Computed values

Q: What does PBEsol give for CdMg4S2Se3 (Imm2)?
A: The formation enthalpy is -1.15 eV atom⁻¹.

Q: What does r2SCAN give for Cd2PbSiAs4 (I-42m)?
A: The formation enthalpy is -0.11 eV atom⁻¹.

Task: estimate the SOGGA result for LiFeO3 (R-3) (remark: doubtful: it includes the strain energy of another functional's geometry).
Answer: formation enthalpy -1.45 eV atom⁻¹

Task: estimate the PBEsol result for Ce2CuRh5B2 (I4/mmm).
Answer: formation enthalpy -0.57 eV atom⁻¹